Simulation summary

single Cu atom on freestanding monolayer 1H-WS<sub>2</sub> with an O_S substitutional defect in the upper face by rev-vdW-DF2 on r2SCAN+rVV10 geometries (remark: not checked against measurements) => crossing barrier from the upper face to the lower face, with the landed adatom as initial state 4.84 eV, energy barrier for penetration through the sheet from below, measured from the landing site 4.92 eV
one Cd atom on free-standing graphene with a divacancy whose 4 rim atoms are replaced by N by RPBE on r2SCAN+rVV10 geometries (remark: not checked against measurements; leaving the opening costs more) => activation energy for penetration of the sheet from the site where it lands 0.91 eV
one W atom on a free-standing 1H-MoSe<sub>2</sub> sheet with a MoSe3 vacancy complex cut from the top side, three Se neighbours of the missing Mo being absent by HSE06+rVV10 on r2SCAN+rVV10 geometries (remark: not checked against measurements; assumes that the spin changes freely; leaving the opening costs more) => crossing barrier from the upper face to the lower face, with the landed adatom as initial state 1.98 eV, energy barrier for penetration through the sheet from below, measured from the landing site 1.88 eV
single Na atom on freestanding 1T-PtSe<sub>2</sub> monolayer with two Se vacancies at nearest sites on opposite faces by r2SCAN+rVV10 (remark: not checked against measurements) => activation energy for penetration of the sheet from the site where it lands 1.71 eV